Computed values

At the RPBE on r²SCAN+rVV10 geometries level, a shorted metal-ferroelectric-metal structure of Pca2_1 ZrO2(111) with Ru(0001) as top and bottom electrodes (6 cation planes thick, hcp Ru strained to fit the film, abrupt single-domain model, polarization counted from cubic fluorite, with 1/2 O removed for each outermost cation at its top interface, polarized away from the top interface) (remark: the same calculation in HSE06 missed its lab check) shows an electron barrier (interface that the polarization points away from) of 1.25 eV, an electron barrier (interface that the polarization points toward) of 1.62 eV, a hole barrier (interface that the polarization points away from) of 2.64 eV and a hole barrier (interface that the polarization points toward) of 2.27 eV. According to PBEsol ΔSCF on r²SCAN+rVV10 geometries, a surface Zr atom (bonded to 6 O, and to O of the adsorbate; 1.8 Å below the adsorbate-free surface's top heavy atom) beside the adsorbed product of the step O-Zr(C5H5)(NMe2)2* + O3 → O-Zr(C5H5)(NMe2)(NMeCH2-OOOH)* (earlier: ZrCp(NMe2)3 binds at O-H and loses NMe2 as HNMe2) on hydroxylated m-ZrO2(-111) at a bridging OH coverage of 4.5 nm⁻² (coverage 0.75 per nm²) (remark: its lab check passed, but had no case like this; the product may have lower forms; less sure for a transition metal in a compound) has a core-level Zr 3d5/2 binding-energy shift (relative to the substrate's own line) of 0.21 eV.